Calculated properties

1. monoclinic B4NiW3 in Cm, monoclinic, under +1.8% shear between [100] and [010]: r2SCAN (remark: without LO-TO splitting) top zone-centre optical mode 763 cm⁻¹
2. monoclinic Al2B4CrMn3 in Cm, monoclinic: r2SCAN magnetic moment 0.10 μB/atom
3. tetragonal NNbTa in P4/nmm, tetragonal: LDA mean atomic volume 12.5 Å³ per atom
4. rhombohedral AlInN2 in R-3m, rhombohedral, biaxial ε∥ = +1.6%, (11-20) plane: PET-MAD-S 1.6+D3(BJ) (machine-learned potential) E_strained − E_unstrained 7.708 meV/atom, average in-plane stress (tensile positive) 7.276 GPa
5. trigonal LiMgNaSe2 in P3m1, trigonal: PET-MAD-S 1.6 (machine-learned potential) mean atomic volume 22.3 Å³ per atom
6. tetragonal Ga3HgTi4 in I4/mmm, tetragonal, lattice fixed to that of Ti4Cu3Hg: MACE-MPA-0 (machine-learned potential) lowest zone-centre optic mode frequency (negative when imaginary) 98.38 cm⁻¹
7. tetragonal AgAsO4Zn in I-4, tetragonal, biaxial ε∥ = +0.75%, (001) plane: r2SCAN mean atomic volume 14.5 Å³ per atom
8. orthorhombic Ge2IrPt5Si in Amm2, orthorhombic: PBEsol Debye temperature (elastic) 222.1 K
9. orthorhombic Hg2MgSe3 in Cmc2_1, orthorhombic: PBEsol incompressibility 49 GPa
10. orthorhombic AsLaPd in Cmcm, orthorhombic: PET-OMat-S (machine-learned potential) mean atomic volume 22.6 Å³ per atom
11. monoclinic NiPdV4 in P2/m, monoclinic: vdW-DF2 mean atomic volume 14.0 Å³ per atom
12. orthorhombic CrN2W in Pmm2, orthorhombic: SCAN+rVV10 ΔEf -0.34 eV/atom